Simulation summary

| Crystal | Space group | Case | Functional | Remark | Mean electron mass [m_e] |
|---|---|---|---|---|---|
| Sc₂Bi₂Sb₂Te₉ | No. 8 | 2D form, 1L | rVV10 | - | 1.24 |
| CsBiSSe | No. 160 | - | GGA-PBEsol | - | 0.19 |
| AgCoF4 | Cmmm | - | r²SCAN | not the ground state; doubtful | 1.74 |
| Mo2SeTe3 | P2/m | sheet, 4 layers | r²SCAN+rVV10 | - | 0.60 |
| ordered K₀.₅Rb₁.₅CuAuCl₂Br₄ | No. 115 | - | GGA-PBEsol | - | 0.19 |
| AlAsSiS | P3m1 | sheet, 1 layer | r²SCAN+D3(BJ) | - | 0.68 |
| CaH₂PbO₂Br₂ | No. 8 | - | LDA | - | 0.52 |
| GeSiO4 | Pc | - | GGA-PBEsol | - | 0.60 |
| ordered In₀.₂₅Al₀.₇₅Sb₀.₂₅As₀.₇₅ | No. 1 | - | HSE | - | 0.14 |
| ordered Rb₀.₅Na₀.₅PbAs | No. 156 | - | r²SCAN | - | 0.30 |
| AlGaNb2O8 | P-1 | - | r²SCAN | - | 1.28 |
| La₃YNi₄O₁₀ | No. 6 | - | GGA-PBEsol | - | 1.72 |
| KBiSe2 | R3m | - | PBEsol+D3(BJ) | - | 0.17 |
| CsCuS | No. 63 | - | r²SCAN | - | 0.38 |
| NaLiZnO₂ | No. 12 | - | LDA | - | 0.34 |
| CrClBr₂ | No. 12 | - | rev-vdW-DF2 | - | 1.66 |
| MnS6F2 | C2/m | - | HSE12s | not the ground state | 1.03 |
| ScTl5S4 | C2/m | - | r²SCAN+rVV10 | - | 0.36 |
| Ba₂HgO₂Br₂ | No. 12 | - | GGA-PBEsol | - | 0.50 |
| ordered GaAlSTe₁.₅Se₀.₅ | No. 1 | - | GGA-PBEsol | doubtful | 0.39 |
| ordered Ga₀.₂₅Al₀.₇₅Sb₀.₂₅P₀.₂₅As₀.₅ | No. 38 | - | GGA-PBEsol | - | 0.21 |
| PbGeI₄ | No. 12 | 2D form, 1L | HSE | - | 0.25 |
| HfTiSnS₆ | No. 8 | - | r²SCAN+rVV10 | - | 0.69 |
| CrPS₃Te | No. 12 | 2D form, 1L | HISS | - | 0.36 |
| MgPb₄S₂Se₃ | No. 160 | - | TASK | - | 0.29 |
| 2H-MoSSe | No. 186 | - | SCAN | - | 0.59 |
| ordered CdSiP₁.₅As₀.₅ | No. 5 | - | M11-L | - | 0.36 |
| K₃Na₃Cd₃Sn₂PbS₁₂ | No. 5 | - | TASK | doubtful | 2.39 |
| Sn₃S₅Se | No. 157 | 2D form, 1L | HSE06+D3 | - | 0.35 |
| BaAg₂HfSe₄ | No. 23 | - | TASK | - | 0.72 |
| Sr₂Ca₃Bi₂O₂ | No. 115 | - | r²SCAN | - | 0.21 |
| ordered BeSe₀.₅Te₀.₅ | No. 122 | - | MGGAC | doubtful | 0.35 |